Compound	Space group	System	Functional	Total spin magnetic moment of the cell [μB]	Maximum site-projected spin moment [μB]
MnAl2Te4	Fmm2	Cr-on-Mn substitution (CrMn), 1/4 substitution	GGA-PBEsol	1	4.096